Calculations on the vanadium interstitial in diamond-cubic Ge [Fd-3m, No. 227] (at the measured lattice, charge +2, spin 3/2, about Td symmetry, nucleus: Ge with 4 Ge at 2.44 to 2.45 Å, 6.19 Å from the atom with the most spin, mean of 12 alike) with PBEsol on HSE06 geometries (remark: the isotropic part lacks core polarization) yield a ⁷³Ge isotropic HF parameter a of -1.07 MHz and an anisotropic ⁷³Ge hyperfine coupling constant b (A∥ = a + 2b) of -0.04 MHz.
With PBEsol on HSE06 geometries, we obtain for the nitrogen–arsenic complex (N_O–As_Ge) in tetragonal GeO2 (charge +1, spin 1/2, about Cs symmetry, nucleus: Ge with 5 O at 1.85 to 1.94 Å and 1 N at 1.93 Å, 1.93 Å from the atom with the most spin) (remark: the isotropic part lacks core polarization) a ⁷³Ge isotropic HF parameter a of 15.5 MHz and an anisotropic ⁷³Ge hyperfine coupling constant b (A∥ = a + 2b) of 0.34 MHz.